First-principles data

formula  case  theory  Te-Si distance [Å]  Te-Cl distance [Å]  Cl-Te-Si angle [degrees]
gaseous Te(SiMe3)Cl⁺  doublet, cation of: chloro(trimethylsilyl)tellurium  ωB97X-D3(BJ)  2.613  2.260  95